Compound; Case; Method; Remark; Valence band maximum below the vacuum level [eV]
SnSe; two-dimensional structure, +2.25% in-plane biaxial strain; HSEsol; -; 5.0
ZnTeO4; two-dimensional structure, fixed ZnWO4 cell; HSE06@PBE; -; 9.4
WRe2S3Se3; two-dimensional structure, +2% in-plane biaxial strain; DFT (PBE); doubtful; 4.6
GeP; two-dimensional structure, -0.5% in-plane biaxial strain; r2SCAN meta-GGA; -; 5.9